formula & case & method & remark & result \\
\hline
low-density a-InGaZnO$_4$ model with ρ = 5.53 g·cm⁻³ & O atom (bonded to 1 In, 1 Ga and 1 Zn at 1.84 to 2.06 Å), quenched structure 5, no defects & r²SCAN with semicore states & such values missed their lab check; a learned potential made the glass & C_Q (e²qQ/h) of ¹⁷O 4.96 MHz \\
amorphous ternary oxide containing gallium and zinc in a mole ratio of 2 to 1 & O atom (bonded to 3 Ga; 3.07 Å from the defect) at interstitial H (charge -1; as a hydroxyl; nearest metals Zn at 2.4 Å, Zn at 2.5 Å, Zn at 2.6 Å, Zn at 2.8 Å and Ga at 2.8 Å) & LAK on r²SCAN geometries & such values missed their lab check; a learned potential made the glass; metals trap two of the electrons, and in HSE06 such forms are almost never as stable as charge +1; includes a lasting rearrangement of the glass & C_Q (e²qQ/h) of ¹⁷O 3.34 MHz \\
amorphous In-Ga oxide (In:Ga = 1:2) & O atom (bonded to 1 In and 2 Ga; 3.95 Å from the defect) at interstitial H (charge -1; as H on metal; nearest metals In at 1.9 Å, In at 1.9 Å, Ga at 2.7 Å, Ga at 2.8 Å and Ga at 3.3 Å) & r2SCAN & such values missed their lab check; a learned potential made the glass; usually not the lowest form at this charge & C_Q (e²qQ/h) of ¹⁷O 4.23 MHz; quadrupolar asymmetry parameter η$_Q$ 0.76 \\
amorphous InGaZnO_x (In/Ga/Zn molar ratio 1/1/4) & O atom (bonded to 2 In and 2 Zn; 3.22 Å from the defect) at an O vacancy holding one H (charge -1; as H on metal; the missing O was bonded to 1 Ga and 2 Zn; nearest metals Zn at 1.6 Å, Zn at 1.7 Å, Zn at 2.1 Å, Zn at 2.2 Å and Zn at 3.3 Å) & r2SCAN & such values missed their lab check; a learned potential made the glass; it may ionize in a larger cell; metals trap two of the electrons, and in HSE06 such forms are almost never as stable as charge +1; includes a lasting rearrangement of the glass & C_Q (e²qQ/h) of ¹⁷O -3.22 MHz; quadrupolar asymmetry parameter η$_Q$ 0.16 \\
amorphous In-Ga-Zn oxide (In:Ga:Zn = 3:1:1) & O atom (bonded to 2 In and 1 Zn; 3.64 Å from the defect) at interstitial H (charge -1; as H on metal; nearest metals In at 1.8 Å, Zn at 1.9 Å, Ga at 2.7 Å, In at 2.9 Å and In at 3.3 Å) & r2SCAN & such values missed their lab check; a learned potential made the glass; usually not the lowest form at this charge & C_Q (e²qQ/h) of ¹⁷O 4.58 MHz; quadrupolar asymmetry parameter η$_Q$ 0.73 \\
amorphous ternary oxide containing indium and zinc in a mole ratio of 1 to 1 & O atom (bonded to 3 In and 1 Zn; to 2 In and 2 Zn without the defect; 2.70 Å from the defect) at interstitial H (charge -1; as H on metal; nearest metals Zn at 1.6 Å, Zn at 1.8 Å, In at 2.6 Å, In at 2.8 Å and Zn at 3.2 Å) & HSE06 on r²SCAN geometries & such values missed their lab check; a learned potential made the glass; usually not the lowest form at this charge; includes a lasting rearrangement of the glass & C_Q (e²qQ/h) of ¹⁷O 2.19 MHz \\
amorphous In-Ga oxide (In:Ga = 1:1) & O atom (bonded to 1 In and 2 Ga at 1.85 to 2.19 Å), defect-free, quenched sample 1 & HSE06 on r²SCAN geometries & such values missed their lab check; a learned potential made the glass & C_Q (e²qQ/h) of ¹⁷O 6.19 MHz \\
amorphous InGaZnO_x (In/Ga/Zn molar ratio 2/3/1) & O atom (bonded to 1 In and 2 Ga at 1.81 to 2.13 Å), quenched structure 1, no defects & r2SCAN & such values missed their lab check; a learned potential made the glass & C_Q (e²qQ/h) of ¹⁷O 5.24 MHz; quadrupolar asymmetry parameter η$_Q$ 0.83 \\
glassy In$_2$O$_3$ & O atom (bonded to 4 In; 3.88 Å from the defect) at an O vacancy holding two H (charge 0; as two H on metals; the missing O was bonded to 4 In; nearest metals In at 2.1 Å, In at 2.4 Å, In at 2.7 Å, In at 2.8 Å and In at 3.5 Å) & LAK on r²SCAN geometries & such values missed their lab check; a learned potential made the glass; includes a lasting rearrangement of the glass & C_Q (e²qQ/h) of ¹⁷O -1.85 MHz \\
amorphous InGaZnO_x (In/Ga/Zn molar ratio 4/1/1) & O atom (bonded to 2 In and 1 Zn at 1.98 to 2.09 Å), quenched structure 1, no defects & r2SCAN & such values missed their lab check; a learned potential made the glass & C_Q (e²qQ/h) of ¹⁷O 6.16 MHz; quadrupolar asymmetry parameter η$_Q$ 0.19 \\
amorphous InGaZnO_x (In/Ga/Zn molar ratio 1/1/2) & O atom (bonded to 1 In, 2 Ga and 1 Zn at 1.87 to 2.28 Å), quenched structure 5, no defects & r²SCAN with semicore states & such values missed their lab check; a learned potential made the glass & C_Q (e²qQ/h) of ¹⁷O 1.70 MHz \\
amorphous InGaZnO_x (In/Ga/Zn molar ratio 1/3/6) & O atom (bonded to 1 Ga and 3 Zn; 3.90 Å from the defect) at an O vacancy (charge +2; the missing O was bonded to 1 In and 2 Zn; nearest metals In at 2.1 Å, Zn at 2.3 Å, Zn at 3.0 Å, Ga at 3.3 Å and Zn at 3.4 Å) & LAK on r²SCAN geometries & such values missed their lab check; a learned potential made the glass & C_Q (e²qQ/h) of ¹⁷O -3.30 MHz \\